{"compound": "AuZn₂Sn₂", "space_group": "Ccc2", "method": "PBEsol+D3(BJ)", "remark": "doubtful: it includes the strain energy of another functional's geometry", "heat of formation [eV atom⁻¹]": 0.0}
{"compound": "ScYAl₂N₄", "space_group": "P-42m", "method": "GGA-PBEsol", "heat of formation [eV atom⁻¹]": -1.4}
{"compound": "ZrTiN₂Cl₂", "space_group": "Pmm2", "method": "DFT-LDA", "heat of formation [eV atom⁻¹]": -2.2}
{"compound": "TiO₂-II", "method": "SevenNet-l3i5 (machine-learned potential)", "heat of formation [eV atom⁻¹]": -3.0, "experiment": "TiO2 (phase not stated): formation enthalpy = -944.7 kJ/mol (298 K)"}
{"compound": "paraelectric LiNbO₃", "method": "r²SCAN", "remark": "doubtful: it includes the strain energy of another functional's geometry", "heat of formation [eV atom⁻¹]": -2.7, "experiment": "LiNbO3 (R3c): formation enthalpy = -1338 kJ/mol"}
{"compound": "AuCuIn", "space_group": "F-43m", "method": "RPBE", "heat of formation [eV atom⁻¹]": 0.0}
{"compound": "Sc₂InGaO₆", "space_group": "R-3", "system": "R-3 ordered phase, 100% dissimilar pairs", "method": "MACE-MPA-0 (machine-learned potential)", "heat of formation [eV atom⁻¹]": -2.7}
{"compound": "TaNbC₂", "space_group": "P3m1", "method": "PET-OMat-S (machine-learned potential)", "heat of formation [eV atom⁻¹]": -0.6}
{"compound": "Ba₂AuInCl₈", "space_group": "P4mm", "method": "PBE+D3(BJ)", "heat of formation [eV atom⁻¹]": -1.6}
{"compound": "Ag₂CdSiSe₄", "space_group": "Ama2", "method": "GGA-PBE", "heat of formation [eV atom⁻¹]": -0.3}
{"compound": "Ta2Mo2TiC5", "space_group": "I4/mmm", "method": "r²SCAN", "heat of formation [eV atom⁻¹]": -0.5}
{"compound": "PbHgS2", "space_group": "P-6m2", "method": "optB86b-vdW", "remark": "doubtful: it includes the strain energy of another functional's geometry", "heat of formation [eV atom⁻¹]": -0.2}
{"compound": "CuIn₂Sn₂", "space_group": "I4/mmm", "method": "rSCAN", "remark": "doubtful: it includes the strain energy of another functional's geometry", "heat of formation [eV atom⁻¹]": 0.1}
{"compound": "HfNb₂WN₂", "space_group": "P4mm", "method": "GGA-PBEsol", "heat of formation [eV atom⁻¹]": -0.7}
{"compound": "P5Cl2", "space_group": "R-3m", "method": "PBE+D3(BJ)", "heat of formation [eV atom⁻¹]": 0.1}
{"compound": "Co₈CN", "space_group": "Fm-3m", "method": "MACE-MPA-0 (machine-learned potential)", "heat of formation [eV atom⁻¹]": 0.1}
{"compound": "VSnS₃Se", "space_group": "P3m1", "method": "GGA-PBEsol", "remark": "doubtful: it includes the strain energy of another functional's geometry", "heat of formation [eV atom⁻¹]": -0.5}
{"compound": "Li₂CrO₄", "space_group": "Cmcm", "method": "DFT-LDA", "remark": "doubtful: it includes the strain energy of another functional's geometry", "heat of formation [eV atom⁻¹]": -2.3, "experiment": "Li2CrO4 (R-3): formation enthalpy = -331.9 kcal/mol, or -2.056 eV/atom (298 K)"}
{"compound": "AlTaO₄", "space_group": "Cmc2₁", "method": "GGA-PBEsol", "heat of formation [eV atom⁻¹]": -2.8}
{"compound": "PtTe2", "space_group": "P-3m1", "method": "r2SCAN+rVV10", "remark": "doubtful: it includes the strain energy of another functional's geometry", "heat of formation [eV atom⁻¹]": -0.4, "experiment": "formation enthalpy = -14 kcal/mol (298 K)"}
{"compound": "YScO₃", "space_group": "P3m1", "method": "GGA-PBE", "remark": "doubtful: it includes the strain energy of another functional's geometry", "heat of formation [eV atom⁻¹]": -3.5}
{"compound": "Hf₂ZrC₃", "space_group": "P2₁/m", "method": "r²SCAN", "heat of formation [eV atom⁻¹]": -1.1}
{"compound": "CsRbHfF₆", "space_group": "P3m1", "method": "optB88-vdW", "remark": "doubtful: it includes the strain energy of another functional's geometry", "heat of formation [eV atom⁻¹]": -3.7}
{"compound": "cubic perovskite CsGeI₃", "method": "r2SCAN+rVV10", "remark": "doubtful: it includes the strain energy of another functional's geometry", "heat of formation [eV atom⁻¹]": -1.1}
{"compound": "ScAlTa2O8", "space_group": "P2", "method": "r²SCAN", "heat of formation [eV atom⁻¹]": -3.4}
{"compound": "Ge₂ZrTiO₆", "space_group": "Amm2", "method": "DFT-LDA", "remark": "doubtful: it includes the strain energy of another functional's geometry", "heat of formation [eV atom⁻¹]": -2.6}
{"compound": "Fe7Ru", "space_group": "Im-3m", "method": "r²SCAN", "heat of formation [eV atom⁻¹]": 0.0}
{"compound": "GaAlPBi", "space_group": "Pmm2", "method": "GGA-PBE", "heat of formation [eV atom⁻¹]": -0.1}
{"compound": "Li₆CuZn", "space_group": "P-6m2", "method": "PET-OMAD-S (machine-learned potential)", "heat of formation [eV atom⁻¹]": 0.0}
{"compound": "AuInSn", "space_group": "P3m1", "method": "PET-OMat-S (machine-learned potential)", "remark": "doubtful: it relaxed to a cell whose proportions differ from the given one's by over 8%", "heat of formation [eV atom⁻¹]": -0.1}
{"compound": "GeSe₂", "space_group": "P4₂/nmc", "method": "optB86b-vdW", "remark": "doubtful: it includes the strain energy of another functional's geometry", "heat of formation [eV atom⁻¹]": -0.2, "experiment": "GeSe2 (phase not stated): formation enthalpy = -93.2 kJ/mol (single crystal, 298.15 K, mean of two discrepant calorimetric methods, uncertainty 12 kJ/mol, fluorine combustion)"}
{"compound": "ScBN2", "space_group": "P-3m1", "method": "rev-vdW-DF2", "remark": "doubtful", "heat of formation [eV atom⁻¹]": -0.3}